Simulation summary

Compound  Symmetry  Theory  Result
BeHg<sub>2</sub>Zn<sub>2</sub>Te<sub>5</sub>  No. 160  PET-OMat-S (machine-learned potential)  volume 31.0 Å³/atom
YZnNiGe2  I-4m2  GGA-PBEsol  resistivity at 300 K 16.4 μΩ cm
FeAg2Cu  P4/mmm  GGA-PBEsol  longitudinal speed of sound in a polycrystal 4.572 km/s; transverse speed of sound in a polycrystal 2.213 km/s; elastic Debye temperature 306.2 K
In<sub>2</sub>Ga<sub>2</sub>AlN<sub>5</sub>  No. 160  BEEF-vdW  calculated band gap 0.43 eV